First-principles data

cubic Cu1 Ir1 Mo6 in Pm-3, Pt dopant on a Cu site (Pt$_\text{Cu}$), substitution level 1/4 | r2SCAN | D(E) averaged from about 0.4 eV below to about 0.4 eV above E$_F$: 0.959 states/eV per atom
tetragonal Ag4 Al3 Ca2 Mg1 in P-4m2 | PET-OMat-S (machine-learned potential) | polycrystalline shear modulus in the Voigt-Reuss-Hill approximation: 12.34 GPa | Young's modulus (Voigt–Reuss–Hill average): 34.40 GPa | elastic stiffness constant C$_{11}$: 56.13 GPa | elastic stiffness constant C$_{12}$: 48.42 GPa | elastic stiffness constant C$_{13}$: 55.89 GPa | elastic stiffness constant C$_{33}$: 76.88 GPa
monoclinic Au4 Cu2 Zn3 (010) in C2/m, 7.6 Å thick film | r²SCAN+SOC (remark: doubtful) | D(E) averaged from about 0.2 eV below to about 0.2 eV above E$_F$: 0.332 states/eV per atom
rhombohedral In6 Sn1 in R-3, Al dopant on a Sn site (Al$_\text{Sn}$), substitution level 1/5 | HISS (remark: doubtful) | D(E) averaged from about 0.4 eV below to about 0.4 eV above E$_F$: 0.457 states/eV per atom
monoclinic Ag1 Co1 Y4 (100) in C2/c, 8.1 Å thick film | PBEsol (remark: doubtful: the cells may differ in a second way, such as a distortion that only some of them made, so their differences needn't come from the stated change) | WF: 3.20 eV
orthorhombic Al1 Ca1 Zn1 in Imm2 | r2SCAN | D(E) averaged from about 0.2 eV below to about 0.2 eV above E$_F$: 0.380 states/eV per atom
rhombohedral Bi1 O3 Y1 in R3c, Sb dopant on a Bi site (Sb$_\text{Bi}$), substitution level 1/6 | LAK (remark: doubtful: it includes the strain energy of another functional's geometry) | substitution energy E$_{sub}$: -0.31 eV
orthorhombic Al5 Au5 Sr2 in Pmmm, Ag dopant on an Au site (Ag$_\text{Au}$) (next to 6 Al), substitution level 1/10 | WC (remark: doubtful: it includes the strain energy of another functional's geometry) | substitution energy E$_{sub}$: 0.68 eV
orthorhombic Mo1 S1 Se1 in Pmma, ultrathin sheet, 2-layer | HLE17 | E$_{vac}$ − E$_{VBM}$: 6.77 eV
rhombohedral N1 Ti3 (10-10) in R-3c, 5.9 Å thick film | PBEsol | WF: 3.30 eV
tetragonal In2 Mg4 N1 (110) in I4$_1$/amd, 6.2 Å thick film | r2SCAN | D(E) averaged from about 0.2 eV below to about 0.2 eV above E$_F$: 0.424 states/eV per atom
tetragonal Au1 Cu1 Ni2 (100) in I-4m2, 7.3 Å thick film | HSE06 | net spin moment: 0.48 μB/atom